Computed values

crystal, space group, system, theory, remark, result
SrCuGe, "P6₃/mmc, no. 194", -, WC, -, density of electronic states g(E) within roughly 0.2 eV on either side of the Fermi level 0.790 states/eV per atom
Ga₃Sn₅, "Pmmm, no. 47", -, DFT (PBEsol), doubtful: it relaxed to a cell whose proportions differ from the given one's by over 8%, density of electronic states g(E) within roughly 0.2 eV on either side of the Fermi level 0.428 states/eV per atom
Pt₃Te₂, "R32, no. 155", -, HSEsol, -, density of electronic states g(E) within roughly 0.2 eV on either side of the Fermi level 0.255 states/eV per atom
Fe₂Pt₂PdNi, "P4mm, no. 99", -, SCAN+rVV10, -, density of electronic states g(E) within roughly 0.2 eV on either side of the Fermi level 0.820 states/eV per atom; spin polarisation near the Fermi level -64.74 %; maximum local spin moment 3.208 μ_B
Ti₂NbSb, "Ama2, no. 40", biaxially strained by -0.75% in the (001) plane, OFR2, -, density of electronic states g(E) within roughly 0.2 eV on either side of the Fermi level 1.343 states/eV per atom
Pt₄GeTe₅, "R3̄m, no. 166", biaxially strained by -1.2% in the (112̄0) plane, DFT (r2SCAN), -, density of electronic states g(E) within roughly 0.2 eV on either side of the Fermi level 0.456 states/eV per atom; E_strained − E_unstrained 3.395 meV atom⁻¹; average in-plane stress (tensile positive) -2.073 GPa
BaMg₅Hg₂, "Immm, no. 71", -, DFT (PBEsol), -, density of electronic states g(E) within roughly 0.2 eV on either side of the Fermi level 0.520 states/eV per atom
AgCu₂Sn₄, "C2/m, no. 12", -, r2SCAN+SOC, -, density of electronic states g(E) within roughly 0.2 eV on either side of the Fermi level 0.358 states/eV per atom
Nb₆NiAg, "Pm3̄, no. 200", -, HISS+SOC, -, density of electronic states g(E) within roughly 0.2 eV on either side of the Fermi level 0.982 states/eV per atom
V₃In, "Cmcm, no. 63", -, DFT (r2SCAN), -, "density of electronic states g(E) within roughly 0.2 eV on either side of the Fermi level 0.742 states/eV per atom; modulus of rigidity (Hill average) 65.97 GPa; polycrystalline Young's modulus (Hill) 171.4 GPa; ν (Hill average) 0.299; aggregate compressional wave velocity VP 5.622 km s⁻¹; speed of sound (shear waves, polycrystal) 3.008 km s⁻¹"
Heusler Co₂FeSi, -, shear strain of +5.4% between the [001] and [110] directions, DFT (LDA), "doubtful: the average over energy may be far from the value at the Fermi level itself, and can even change the other way", density of electronic states g(E) within roughly 0.2 eV on either side of the Fermi level 1.336 states/eV per atom
CaYZn2Ga2, P-3m1, -1% biaxial strain in the (0001) plane, DFT (PBEsol), -, density of electronic states g(E) within roughly 0.2 eV on either side of the Fermi level 0.401 states/eV per atom; E_strained − E_unstrained 2.101 meV atom⁻¹; average in-plane stress (tensile positive) -1.593 GPa